DFT results

When EtOH/W(110) (clean surface) (molecularly adsorbed at 0.88 per nm²) is calculated with rev-vdW-DF2, the shortest adsorbate–surface O–W distance is 2.22 Å.